Relaxed structures from a DFT study of Cl on C's site next to Sc on Si's site in SiC (P63mc)

They can include metastable forms and reference structures, such as a clean host or a free molecule. Learned potentials proposed many of the starting structures, and made any amorphous part.

A periodic cell (C199ClScSi199, charge +2), relaxed in r2SCAN:
400
Lattice="15.3893 0 0 -7.6947 13.3275 0 0 0 20.1545" pbc="T T T"
Si -0.001 0 0
Si 3.075 -0.001 0
Si 6.154 0.001 0.004
Si 9.234 0.001 0.004
Si 12.313 -0.001 0
Si -1.538 2.666 0.001
Si 1.537 2.666 0.001
Si 4.617 2.665 0.004
Si 7.694 2.666 0.005
Si 10.772 2.665 0.004
Si -3.077 5.332 0.003
Si -0.001 5.332 0.003
Si 3.076 5.332 0.003
Si 6.156 5.332 0.004
Si 9.232 5.332 0.004
Si -4.617 7.998 0.001
Si -1.539 7.997 0.003
Si 1.538 7.997 0.003
Si 4.616 7.998 0.001
Si 7.694 8 0
Si -6.157 10.663 0
Si -3.079 10.661 0.001
Si -0.001 10.661 0.003
Si 3.078 10.661 0.001
Si 6.156 10.663 0
C -0.001 0 1.886
C 3.076 0 1.884
C 6.156 0.003 1.892
C 9.233 0.003 1.892
C 12.312 0 1.884
C -1.539 2.667 1.886
C 1.538 2.667 1.886
C 4.619 2.665 1.892
C 7.694 2.666 1.893
C 10.77 2.665 1.892
C -3.078 5.332 1.889
C -0.001 5.332 1.889
C 3.077 5.332 1.889
C 6.157 5.33 1.892
C 9.231 5.33 1.892
C -4.616 7.997 1.886
C -1.539 7.997 1.889
C 1.538 7.997 1.889
C 4.615 7.997 1.886
C 7.694 7.999 1.884
C -6.156 10.663 1.886
C -3.078 10.661 1.886
C -0.001 10.662 1.889
C 3.077 10.661 1.886
C 6.155 10.663 1.886
Si -0.001 1.776 2.515
Si 3.074 1.775 2.512
Si 6.159 1.78 2.526
Si 9.229 1.78 2.526
Si 12.314 1.775 2.512
Si -1.539 4.443 2.518
Si 1.538 4.443 2.518
Si 4.614 4.444 2.517
Si 7.694 4.439 2.526
Si 10.774 4.444 2.517
Si -3.078 7.109 2.518
Si -0.001 7.108 2.52
Si 3.077 7.109 2.518
Si 6.155 7.112 2.512
Si 9.233 7.112 2.512
Si -4.618 9.774 2.515
Si -1.54 9.773 2.518
Si 1.539 9.773 2.518
Si 4.617 9.774 2.515
Si 7.694 9.775 2.515
Si -6.158 12.439 2.515
Si -3.082 12.438 2.512
Si -0.001 12.437 2.517
Si 3.081 12.438 2.512
Si 6.156 12.439 2.515
C -0.001 1.775 4.409
C 3.071 1.773 4.404
C 6.159 1.78 4.434
C 9.229 1.78 4.434
C 12.317 1.773 4.404
C -1.539 4.443 4.414
C 1.538 4.443 4.414
C 4.614 4.444 4.411
C 7.694 4.438 4.434
C 10.774 4.444 4.411
C -3.078 7.109 4.414
C -0.001 7.108 4.415
C 3.077 7.109 4.414
C 6.156 7.116 4.404
C 9.233 7.116 4.404
C -4.619 9.775 4.409
C -1.54 9.774 4.414
C 1.539 9.774 4.414
C 4.618 9.775 4.409
C 7.694 9.776 4.41
C -6.158 12.438 4.41
C -3.085 12.436 4.404
C -0.001 12.437 4.411
C 3.084 12.436 4.404
C 6.157 12.438 4.41
Si -0.001 -0.001 5.032
Si -1.536 2.664 5.029
Si 1.535 2.664 5.03
Si 4.602 2.664 5.019
Si 10.786 2.664 5.019
Si -3.076 5.333 5.035
Si -0.001 5.332 5.035
Si 3.075 5.333 5.035
Si 6.15 5.345 5.019
Si 9.238 5.345 5.019
Si -4.617 8.001 5.03
Si -1.539 7.997 5.035
Si 1.538 7.997 5.035
Si 4.616 8.001 5.03
Si 7.694 8.002 5.029
Si -6.157 10.663 5.032
Si -3.082 10.66 5.029
Si -0.001 10.66 5.035
Si 3.081 10.66 5.03
Si 6.156 10.663 5.032
Si -4.622 13.325 5.029
Si -1.549 13.317 5.019
Si 1.548 13.317 5.019
Si 4.621 13.325 5.029
Si 7.694 2.666 5.077
C -1.531 2.662 6.919
C 1.53 2.662 6.919
C 4.581 2.658 6.9
C 10.807 2.658 6.9
C -3.076 5.333 6.928
C -0.001 5.331 6.926
C 3.075 5.333 6.928
C 6.145 5.366 6.9
C 9.244 5.366 6.9
C -4.616 8.006 6.919
C -1.54 7.997 6.926
C 1.538 7.997 6.926
C 4.615 8.006 6.919
C 7.694 8.003 6.921
C -6.158 10.664 6.923
C -3.086 10.657 6.919
C -0.001 10.659 6.928
C 3.085 10.657 6.919
C 6.157 10.664 6.923
C -7.695 13.326 6.923
C -4.622 13.325 6.921
C -1.564 13.302 6.9
C 1.563 13.302 6.9
C 4.621 13.325 6.921
C 7.694 2.666 7.053
Si 7.694 0.752 7.525
Si 4.608 0.884 7.541
Si 10.781 0.884 7.541
Si 6.037 3.623 7.525
Si 9.352 3.623 7.525
Si 7.694 6.23 7.541
Si 1.534 0.887 7.551
Si 13.854 0.887 7.551
Si -0.001 3.554 7.551
Si 3.051 3.555 7.553
Si 12.337 3.555 7.553
Si -1.536 6.222 7.555
Si 1.535 6.222 7.555
Si 4.603 6.242 7.553
Si 10.786 6.242 7.553
Si -3.079 8.886 7.551
Si -0.001 8.881 7.555
Si 3.078 8.886 7.551
Si 6.154 8.89 7.551
Si 9.234 8.89 7.551
Si -4.621 11.548 7.551
Si -1.552 11.528 7.553
Si 1.551 11.528 7.553
Si 4.62 11.548 7.551
Si 7.694 11.551 7.552
C 7.694 0.603 9.386
C 4.615 0.888 9.445
C 10.773 0.888 9.445
Sc 7.694 2.666 9.371
C 0 3.557 9.449
C 5.908 3.697 9.386
C 9.48 3.697 9.386
C 7.694 6.221 9.445
C -3.076 8.884 9.449
C 3.075 8.884 9.449
C 1.534 0.887 9.451
C 13.854 0.887 9.451
C 3.021 3.553 9.453
C 12.368 3.553 9.453
C -1.534 6.223 9.453
C 1.533 6.223 9.453
C 4.589 6.27 9.453
C 10.799 6.27 9.453
C -0.001 8.88 9.453
C 6.155 8.891 9.451
C 9.233 8.891 9.451
C -4.622 11.548 9.451
C -1.569 11.503 9.453
C 1.568 11.503 9.453
C 4.62 11.548 9.451
C 7.694 11.551 9.452
Si 4.556 2.677 10.045
Si 10.832 2.677 10.045
Si 6.116 5.378 10.045
Si 9.272 5.378 10.045
Si -1.56 13.271 10.045
Si 1.559 13.271 10.045
Si -1.514 2.664 10.07
Si 1.513 2.664 10.07
Si -3.069 5.337 10.067
Si -0.001 5.332 10.071
Si 3.068 5.337 10.067
Si -4.607 8.02 10.07
Si -1.539 7.997 10.071
Si 1.538 7.997 10.071
Si 4.606 8.02 10.07
Si 7.694 8.006 10.065
Si -3.093 10.642 10.07
Si 3.092 10.642 10.07
Si -0.001 10.651 10.067
Si 6.159 10.665 10.072
Si 9.229 10.665 10.072
Si -4.625 13.323 10.065
Si 4.624 13.323 10.065
Si 7.694 13.323 10.072
Cl 7.694 2.666 11.86
C -0.001 0 11.966
C -1.523 2.669 11.965
C 1.522 2.669 11.965
C 4.58 2.67 11.96
C 10.808 2.67 11.96
C -3.079 5.331 11.965
C -0.001 5.333 11.964
C 3.078 5.331 11.965
C 6.134 5.361 11.96
C 9.255 5.361 11.96
C -4.607 8.01 11.965
C -1.538 7.996 11.964
C 1.537 7.996 11.964
C 4.606 8.01 11.965
C 7.694 8.004 11.965
C -3.084 10.647 11.965
C 3.083 10.647 11.965
C -6.156 10.663 11.966
C -0.001 10.663 11.965
C 6.155 10.663 11.966
C -4.623 13.325 11.965
C -1.554 13.294 11.96
C 1.553 13.294 11.96
C 4.622 13.325 11.965
Si -0.001 1.773 12.604
Si 3.022 1.77 12.602
Si 12.366 1.77 12.602
Si -1.533 4.446 12.598
Si 1.532 4.446 12.598
Si 4.598 4.453 12.615
Si 10.79 4.453 12.615
Si -3.073 7.112 12.598
Si -0.001 7.108 12.596
Si 3.072 7.112 12.598
Si 6.134 7.16 12.602
Si 9.254 7.16 12.602
Si -4.621 9.776 12.604
Si -1.54 9.767 12.598
Si 1.539 9.767 12.598
Si 4.62 9.776 12.604
Si 7.694 9.784 12.599
Si -6.165 12.435 12.599
Si -3.113 12.395 12.602
Si -0.001 12.419 12.615
Si 3.112 12.395 12.602
Si 6.164 12.435 12.599
Si 5.851 1.602 12.698
Si 9.538 1.602 12.698
Si 7.694 4.795 12.698
C -0.001 1.776 14.496
C 3.07 1.776 14.495
C 6.138 1.767 14.498
C 9.251 1.767 14.498
C 12.318 1.776 14.495
C -1.538 4.443 14.493
C 1.537 4.443 14.493
C 4.614 4.444 14.502
C 10.774 4.444 14.502
C 7.694 4.463 14.498
C -3.078 7.109 14.493
C -0.001 7.108 14.492
C 3.077 7.109 14.493
C 6.153 7.115 14.495
C 9.236 7.115 14.495
C -4.619 9.775 14.496
C -1.54 9.773 14.493
C 1.539 9.773 14.493
C 4.618 9.775 14.496
C 7.694 9.776 14.493
C -6.158 12.439 14.493
C -3.083 12.434 14.495
C -0.001 12.437 14.502
C 3.082 12.434 14.495
C 6.157 12.439 14.493
Si -0.001 -0.001 15.122
Si -1.531 2.669 15.125
Si 1.53 2.669 15.125
Si 4.587 2.678 15.143
Si 7.694 2.666 15.105
Si 10.801 2.678 15.143
Si -3.067 5.338 15.125
Si -0.001 5.334 15.12
Si 3.066 5.338 15.125
Si 6.13 5.351 15.143
Si 9.258 5.351 15.143
Si -4.61 8.003 15.125
Si -1.537 7.996 15.12
Si 1.536 7.996 15.12
Si 4.609 8.003 15.125
Si 7.694 8.007 15.126
Si -0.001 10.649 15.125
Si -6.157 10.663 15.122
Si -3.08 10.653 15.125
Si 3.079 10.653 15.125
Si 6.156 10.663 15.122
Si -4.626 13.323 15.126
Si -1.544 13.297 15.143
Si 1.543 13.297 15.143
Si 4.625 13.323 15.126
C -0.001 0 17.006
C 3.076 0 17.007
C 6.154 -0.001 17.013
C 9.235 -0.001 17.013
C 12.312 0 17.007
C -1.539 2.667 17.008
C 1.538 2.667 17.008
C 4.614 2.665 17.013
C 7.694 2.666 16.982
C 10.774 2.665 17.013
C -3.078 5.332 17.008
C -0.001 5.332 17.006
C 3.076 5.332 17.008
C 6.155 5.333 17.013
C 9.234 5.333 17.013
C -4.616 7.997 17.008
C -1.539 7.997 17.006
C 1.538 7.997 17.006
C 4.615 7.997 17.008
C 7.694 7.998 17.007
C -6.157 10.663 17.006
C -3.078 10.662 17.008
C -0.001 10.661 17.008
C 3.077 10.662 17.008
C 6.156 10.663 17.006
Si 1.536 0.889 17.641
Si 4.611 0.886 17.645
Si 7.694 0.886 17.64
Si 10.777 0.886 17.645
Si 13.852 0.889 17.641
Si -0.001 3.557 17.641
Si 3.071 3.557 17.646
Si 6.153 3.556 17.64
Si 9.235 3.556 17.64
Si 12.317 3.557 17.646
Si -1.537 6.221 17.641
Si 1.536 6.221 17.641
Si 4.611 6.224 17.646
Si 7.694 6.226 17.645
Si 10.778 6.224 17.646
Si -3.076 8.884 17.641
Si -0.001 8.883 17.641
Si 3.075 8.884 17.641
Si 6.154 8.888 17.641
Si 9.234 8.888 17.641
Si -4.619 11.549 17.641
Si -1.54 11.544 17.646
Si 1.539 11.544 17.646
Si 4.618 11.549 17.641
Si 7.694 11.551 17.64
C 1.538 0.889 19.531
C 4.616 0.889 19.533
C 7.694 0.892 19.529
C 10.772 0.889 19.533
C 13.85 0.889 19.531
C -0.001 3.555 19.531
C 3.078 3.554 19.535
C 6.158 3.553 19.529
C 9.231 3.553 19.529
C 12.31 3.554 19.535
C -1.539 6.22 19.532
C 1.538 6.22 19.532
C 4.617 6.219 19.535
C 7.694 6.22 19.533
C 10.771 6.219 19.535
C -3.078 8.885 19.531
C -0.001 8.885 19.532
C 3.076 8.885 19.531
C 6.155 8.886 19.531
C 9.234 8.886 19.531
C -4.617 11.55 19.531
C -1.539 11.552 19.535
C 1.538 11.552 19.535
C 4.616 11.55 19.531
C 7.694 11.551 19.53

A periodic cell (C199ClScSi199, charge +1, net moment 1 μB), relaxed in r2SCAN:
400
Lattice="15.3893 0 0 -7.6947 13.3275 0 0 0 20.1545" pbc="T T T"
Si -0.001 0 -0.001
Si 3.075 -0.001 -0.001
Si 6.155 0.001 0.003
Si 9.234 0.001 0.004
Si 12.314 -0.001 0
Si -1.537 2.666 0.002
Si 1.538 2.666 0.001
Si 4.617 2.665 0.003
Si 7.694 2.666 0.004
Si 10.772 2.665 0.004
Si -3.077 5.332 0.003
Si 0 5.332 0.002
Si 3.076 5.332 0.002
Si 6.156 5.331 0.003
Si 9.232 5.331 0.003
Si -4.617 7.998 0
Si -1.539 7.997 0.002
Si 1.538 7.996 0.002
Si 4.616 7.998 0.001
Si 7.694 7.999 -0.001
Si -6.157 10.663 -0.001
Si -3.079 10.661 0
Si -0.001 10.661 0.003
Si 3.078 10.66 0.002
Si 6.156 10.663 -0.001
C -0.001 0 1.886
C 3.076 0 1.883
C 6.155 0.003 1.892
C 9.232 0.003 1.893
C 12.313 -0.001 1.885
C -1.538 2.667 1.887
C 1.538 2.667 1.886
C 4.618 2.665 1.892
C 7.694 2.666 1.893
C 10.77 2.665 1.893
C -3.078 5.333 1.889
C -0.001 5.332 1.889
C 3.076 5.332 1.888
C 6.157 5.33 1.892
C 9.231 5.33 1.892
C -4.617 7.998 1.886
C -1.539 7.997 1.889
C 1.538 7.997 1.889
C 4.615 7.997 1.886
C 7.694 7.999 1.883
C -6.157 10.663 1.885
C -3.078 10.661 1.886
C -0.001 10.661 1.889
C 3.077 10.661 1.887
C 6.155 10.663 1.886
Si 0 1.776 2.516
Si 3.074 1.775 2.513
Si 6.159 1.78 2.527
Si 9.229 1.78 2.528
Si 12.314 1.775 2.514
Si -1.539 4.443 2.519
Si 1.537 4.443 2.519
Si 4.614 4.444 2.517
Si 7.694 4.439 2.527
Si 10.774 4.444 2.518
Si -3.078 7.109 2.519
Si -0.001 7.109 2.52
Si 3.077 7.109 2.519
Si 6.155 7.112 2.513
Si 9.233 7.113 2.513
Si -4.618 9.775 2.515
Si -1.54 9.773 2.519
Si 1.538 9.773 2.519
Si 4.617 9.774 2.516
Si 7.694 9.775 2.515
Si -6.158 12.439 2.515
Si -3.082 12.438 2.513
Si -0.001 12.437 2.518
Si 3.081 12.438 2.514
Si 6.156 12.439 2.516
C -0.001 1.775 4.408
C 3.071 1.773 4.403
C 6.159 1.78 4.433
C 9.228 1.78 4.434
C 12.316 1.774 4.404
C -1.539 4.443 4.413
C 1.537 4.443 4.414
C 4.613 4.445 4.41
C 7.694 4.439 4.433
C 10.774 4.445 4.411
C -3.079 7.11 4.414
C -0.001 7.109 4.415
C 3.077 7.109 4.414
C 6.155 7.116 4.403
C 9.232 7.116 4.403
C -4.62 9.775 4.409
C -1.541 9.774 4.414
C 1.538 9.774 4.413
C 4.618 9.775 4.408
C 7.694 9.776 4.41
C -6.159 12.438 4.41
C -3.086 12.436 4.403
C -0.001 12.437 4.411
C 3.083 12.437 4.404
C 6.156 12.439 4.41
Si -0.001 0 5.033
Si -1.536 2.665 5.031
Si 1.534 2.664 5.031
Si 4.602 2.664 5.021
Si 10.785 2.664 5.022
Si -3.077 5.333 5.036
Si -0.001 5.332 5.037
Si 3.075 5.333 5.036
Si 6.15 5.345 5.021
Si 9.238 5.345 5.021
Si -4.618 8.001 5.031
Si -1.54 7.997 5.037
Si 1.538 7.997 5.037
Si 4.615 8.001 5.031
Si 7.694 8.002 5.03
Si -6.158 10.663 5.033
Si -3.082 10.661 5.031
Si -0.001 10.66 5.036
Si 3.08 10.66 5.031
Si 6.156 10.663 5.033
Si -4.622 13.326 5.03
Si -1.549 13.317 5.021
Si 1.547 13.317 5.022
Si 4.619 13.326 5.032
Si 7.693 2.666 5.081
C 15.388 -0.001 6.922
C -1.531 2.663 6.917
C 1.529 2.663 6.919
C 4.581 2.658 6.899
C 10.805 2.659 6.9
C -3.076 5.334 6.927
C -0.001 5.332 6.926
C 3.074 5.333 6.928
C 6.144 5.366 6.899
C 9.242 5.366 6.899
C -4.617 8.006 6.92
C -1.54 7.997 6.926
C 1.538 7.997 6.926
C 4.614 8.007 6.919
C 7.693 8.003 6.921
C -3.086 10.657 6.92
C -0.002 10.659 6.927
C 3.084 10.657 6.917
C 6.156 10.664 6.922
C 9.231 10.664 6.923
C -4.623 13.325 6.921
C -1.565 13.303 6.899
C 1.561 13.303 6.9
C 4.62 13.326 6.922
C 7.692 2.667 7.051
Si 7.692 0.759 7.527
Si 4.608 0.885 7.543
Si 10.778 0.885 7.548
Si 6.04 3.621 7.527
Si 9.345 3.621 7.527
Si 7.693 6.23 7.543
Si 1.533 0.888 7.553
Si 13.853 0.889 7.553
Si -0.002 3.554 7.554
Si 3.051 3.555 7.555
Si 12.336 3.555 7.556
Si -1.537 6.222 7.557
Si 1.534 6.222 7.557
Si 4.603 6.242 7.555
Si 10.784 6.241 7.556
Si -3.08 8.886 7.553
Si -0.001 8.882 7.557
Si 3.077 8.887 7.554
Si 6.154 8.89 7.553
Si 9.233 8.89 7.553
Si -4.621 11.549 7.553
Si -1.552 11.53 7.556
Si 1.55 11.529 7.556
Si 4.618 11.548 7.553
Si 7.693 11.552 7.554
C 7.69 0.605 9.377
C 4.614 0.889 9.445
C 10.771 0.89 9.448
C 13.855 0.889 9.449
Sc 7.691 2.668 9.409
C -0.002 3.557 9.449
C 12.369 3.555 9.449
C 5.903 3.7 9.377
C 9.477 3.7 9.377
C 7.693 6.222 9.445
C -3.077 8.885 9.449
C 3.074 8.886 9.449
C 1.567 11.5 9.449
C 4.619 11.546 9.449
C 1.533 0.887 9.451
C 3.019 3.554 9.452
C -1.535 6.224 9.453
C 1.532 6.224 9.453
C 4.588 6.271 9.452
C 10.798 6.27 9.454
C -0.002 8.88 9.453
C 6.154 8.891 9.451
C 9.233 8.891 9.452
C -4.622 11.549 9.452
C -1.57 11.503 9.454
C 7.693 11.551 9.452
Si 4.556 2.68 10.047
Si 6.113 5.376 10.047
Si 9.272 5.374 10.048
Si -1.557 13.273 10.048
Si -1.518 2.663 10.078
Si 1.512 2.665 10.072
Si 10.829 2.685 10.052
Si -3.069 5.335 10.071
Si -0.002 5.332 10.073
Si 3.067 5.338 10.068
Si -4.607 8.019 10.073
Si -1.539 7.997 10.073
Si 1.537 7.998 10.073
Si 4.604 8.021 10.072
Si 7.693 8.005 10.068
Si -3.092 10.643 10.073
Si 3.091 10.645 10.078
Si 0.001 10.653 10.071
Si 6.157 10.666 10.074
Si 9.228 10.665 10.074
Si -4.625 13.325 10.068
Si 1.55 13.269 10.052
Si 4.626 13.322 10.067
Si 7.692 13.325 10.074
Cl 7.691 2.668 11.889
C 10.827 2.701 11.938
C 1.535 13.263 11.938
C 0.005 0 11.967
C -1.522 2.663 11.97
C 1.523 2.668 11.966
C 4.575 2.671 11.959
C -3.075 5.337 11.966
C -0.002 5.333 11.965
C 3.075 5.333 11.964
C 6.13 5.364 11.959
C 9.251 5.362 11.96
C -4.608 8.009 11.966
C -1.539 7.997 11.965
C 1.537 7.997 11.965
C 4.607 8.01 11.966
C 7.694 8.003 11.965
C -3.084 10.649 11.966
C 3.089 10.649 11.97
C -6.156 10.662 11.967
C -0.003 10.657 11.966
C 6.158 10.658 11.967
C -4.623 13.325 11.965
C -1.558 13.297 11.96
C 4.64 13.314 11.952
Si -0.003 1.774 12.603
Si 3.027 1.771 12.6
Si 12.335 1.759 12.605
Si -1.535 4.439 12.597
Si 1.531 4.445 12.597
Si 10.788 4.449 12.603
Si 4.599 4.453 12.609
Si -3.072 7.111 12.598
Si -0.001 7.109 12.595
Si 3.072 7.114 12.597
Si 6.135 7.155 12.6
Si 9.25 7.152 12.601
Si -4.62 9.776 12.603
Si -1.538 9.767 12.598
Si 1.544 9.772 12.597
Si 4.618 9.777 12.603
Si 7.694 9.782 12.597
Si -6.163 12.436 12.597
Si -3.107 12.403 12.601
Si 0.002 12.422 12.603
Si 3.105 12.427 12.605
Si 6.166 12.433 12.591
Si 5.873 1.619 12.685
Si 7.69 4.766 12.685
Si 9.741 1.484 12.771
C 0.002 1.775 14.498
C 3.071 1.776 14.495
C 6.137 1.768 14.496
C 9.256 1.764 14.523
C 12.324 1.779 14.503
C -1.537 4.443 14.495
C 1.538 4.443 14.493
C 4.615 4.444 14.499
C 10.774 4.441 14.498
C 7.694 4.463 14.496
C -3.078 7.109 14.494
C 0 7.108 14.492
C 3.077 7.109 14.493
C 6.153 7.114 14.495
C 9.236 7.114 14.495
C -4.618 9.774 14.497
C -1.54 9.773 14.494
C 1.539 9.772 14.495
C 4.619 9.773 14.498
C 7.695 9.775 14.493
C -6.157 12.438 14.493
C -3.082 12.434 14.495
C 0.002 12.439 14.498
C 3.083 12.427 14.503
C 6.158 12.438 14.49
Si 15.388 -0.001 15.119
Si -1.53 2.669 15.125
Si 1.531 2.668 15.123
Si 4.592 2.675 15.137
Si 7.7 2.662 15.098
Si 10.8 2.672 15.15
Si -3.07 5.334 15.121
Si -0.001 5.333 15.118
Si 3.068 5.337 15.121
Si 6.135 5.348 15.137
Si 9.257 5.346 15.136
Si -4.611 8.001 15.123
Si -1.537 7.996 15.118
Si 1.536 7.997 15.118
Si 4.611 8.002 15.123
Si 7.695 8.005 15.123
Si -6.157 10.663 15.12
Si -3.079 10.655 15.123
Si 0.001 10.654 15.121
Si 3.08 10.653 15.125
Si 6.156 10.664 15.119
Si -4.624 13.324 15.123
Si -1.54 13.3 15.136
Si 1.547 13.3 15.15
Si 4.622 13.325 15.121
C 0 0 17.006
C 3.077 0 17.007
C 6.155 -0.001 17.011
C 12.313 -0.001 17.009
C -1.536 2.668 17.012
C 1.539 2.667 17.008
C 4.615 2.666 17.012
C 7.693 2.666 16.986
C 10.778 2.668 17.023
C -3.077 5.332 17.008
C 0 5.332 17.006
C 3.077 5.332 17.008
C 6.155 5.333 17.012
C 9.234 5.333 17.011
C -4.616 7.997 17.008
C -1.539 7.996 17.006
C 1.538 7.996 17.006
C 4.616 7.996 17.008
C 7.694 7.997 17.007
C -6.156 10.662 17.006
C -3.078 10.662 17.008
C 0 10.661 17.008
C 3.077 10.659 17.012
C 6.156 10.662 17.006
C 1.54 13.322 17.023
Si 1.536 0.889 17.638
Si 4.613 0.886 17.642
Si 7.695 0.887 17.64
Si 10.778 0.886 17.646
Si 13.852 0.889 17.639
Si 0.001 3.557 17.641
Si 3.073 3.557 17.643
Si 6.155 3.554 17.638
Si 9.235 3.555 17.64
Si 12.318 3.558 17.648
Si -1.537 6.221 17.639
Si 1.537 6.221 17.639
Si 4.612 6.223 17.643
Si 7.695 6.224 17.642
Si 10.777 6.222 17.643
Si -3.076 8.884 17.639
Si 0 8.883 17.639
Si 3.076 8.883 17.641
Si 6.154 8.887 17.638
Si 9.234 8.887 17.638
Si -4.618 11.549 17.638
Si -1.539 11.545 17.643
Si 1.539 11.543 17.648
Si 4.617 11.549 17.639
Si 7.694 11.551 17.638
C 1.538 0.889 19.53
C 4.616 0.889 19.532
C 7.694 0.892 19.531
C 10.773 0.888 19.536
C 13.851 0.889 19.532
C 0.001 3.556 19.533
C 3.079 3.554 19.534
C 6.157 3.553 19.53
C 9.23 3.553 19.531
C 12.312 3.555 19.538
C -1.539 6.22 19.532
C 1.539 6.22 19.532
C 4.617 6.219 19.534
C 7.694 6.22 19.532
C 10.772 6.219 19.534
C -3.077 8.885 19.531
C 0 8.885 19.532
C 3.077 8.884 19.533
C 6.155 8.885 19.53
C 9.234 8.885 19.53
C 1.538 11.55 19.538
C 4.616 11.55 19.532
C -4.617 11.55 19.53
C -1.539 11.552 19.534
C 7.694 11.551 19.53
